Computed values

Within r2SCAN+rVV10, interstitial O in CsSmSiS4 in P212121 (remark: 4f moments left out) is found to have a partial atomic volume of a single added O atom of 13.7 Å^3 and a net cell magnetic moment change ΔM for one added O atom of 0.00 μ_B.

Interstitial O in orthorhombic manganese germanium nitride was studied in r2SCAN, where its partial atomic volume of a single added O atom equals 1.3 Å^3 and its net cell magnetic moment change ΔM for one added O atom equals 0.00 μ_B.

Interstitial O in PtAs (platinum arsenide) in P-3m1 was studied in r2SCAN, where its partial atomic volume of a single added O atom equals 15.5 Å^3 and its net cell magnetic moment change ΔM for one added O atom equals 0.00 μ_B.

Interstitial O in GaGe<sub>2</sub>Sb in I-42d was studied in r2SCAN+rVV10, where its partial atomic volume of a single added O atom equals 13.9 Å^3 and its net cell magnetic moment change ΔM for one added O atom equals 0.00 μ_B.

Interstitial O in Pt<sub>3</sub>Ge<sub>4</sub> (platinum germanide) in R-3m was studied in r2SCAN, where its partial atomic volume of a single added O atom equals 16.6 Å^3 and its net cell magnetic moment change ΔM for one added O atom equals 0.00 μ_B.

Within r2SCAN, interstitial O in Pd5Si in C2/m is found to have a partial atomic volume of a single added O atom of 11.3 Å^3 and a net cell magnetic moment change ΔM for one added O atom of 0.00 μ_B.

Interstitial O in zirconium digermanide in Cmcm was studied in r2SCAN, where its partial atomic volume of a single added O atom equals 13.3 Å^3 and its net cell magnetic moment change ΔM for one added O atom equals 0.00 μ_B.

Within r2SCAN, interstitial O in Sr<sub>2</sub>Pt<sub>4</sub>Si<sub>2</sub>As in I-4m2 is found to have a partial atomic volume of a single added O atom of 18.3 Å^3 and a net cell magnetic moment change ΔM for one added O atom of 0.00 μ_B.

Interstitial O in HfTi<sub>4</sub>N<sub>4</sub> (hafnium titanium nitride) in I4/m was studied in r2SCAN (remark: with one N atom pushed out of its site), where its partial atomic volume of a single added O atom equals 1.1 Å^3.

Within r2SCAN, interstitial O in Fe<sub>7</sub>InN<sub>2</sub> (iron indium nitride) in Fm-3m is found to have a partial atomic volume of a single added O atom of 8.2 Å^3 and a net cell magnetic moment change ΔM for one added O atom of 2.05 μ_B.

Within r2SCAN, interstitial O in Co-Al compound CoAl<sub>4</sub> in Cmmm is found to have a partial atomic volume of a single added O atom of 10.8 Å^3 and a net cell magnetic moment change ΔM for one added O atom of 0.00 μ_B.